DFT results

crystal  symmetry  functional  result
rhombohedral Ta2WN3  R32, No. 155  TPSS  formation energy -0.8 eV/atom
trigonal Cs3Br2I  P-3m1, No. 164  r2SCAN meta-GGA  volume 52 Å³/atom